- ZrHfO4 in Pc, (La(Zr) + F(O)) complex, polar orthorhombic, layer-by-layer Hf/Zr ordering on (001), defect charge 0, O site (nearest neighbors: 2 Zr at 2.04–2.16 Å, 1 Hf at 2.13 Å): r²SCAN (remark: such values missed their lab check) O 1s binding energy shift relative to defect-free bulk in the initial-state approximation (single atom 3.1 Å from the defect centre) -0.29 eV, O 1s binding energy shift relative to defect-free bulk in the initial-state approximation (single atom 3.2 Å from the defect centre) 0.03 eV, O 1s binding energy shift relative to defect-free bulk in the initial-state approximation (single atom 3.3 Å from the defect centre) 0.02 eV, O 1s binding energy shift relative to defect-free bulk in the initial-state approximation (single atom 3.4 Å from the defect centre) -0.03 eV, O 1s binding energy shift relative to defect-free bulk in the initial-state approximation (single atom 3.5 Å from the defect centre) -0.14 eV, O 1s binding energy shift relative to defect-free bulk in the initial-state approximation (single atom 4.7 Å from the defect centre) 0.20 eV
- m-ZrO2, (Ta(Zr) + Ge(Zr)) complex, charge state -1: r²SCAN (remark: such values missed their lab check) O 1s binding energy shift relative to defect-free bulk in the initial-state approximation (single atom 3.0 Å from the defect centre) 0.13 eV, O 1s binding energy shift relative to defect-free bulk in the initial-state approximation (single atom 3.3 Å from the defect centre) -0.64 eV, O 1s binding energy shift relative to defect-free bulk in the initial-state approximation (single atom 3.4 Å from the defect centre) -0.48 eV, O 1s binding energy shift relative to defect-free bulk in the initial-state approximation (single atom 3.6 Å from the defect centre) -0.11 eV, initial-state O 1s core-level binding-energy shift relative to the perfect crystal (single atom 3.7 Å from the defect center, lower value of the 2 inequivalent sites at that distance) -0.06 eV, initial-state O 1s core-level binding energy shift relative to the pristine crystal for an atom 3.7 Å from the defect center (higher value of 2 inequivalent site types at that distance) 0.16 eV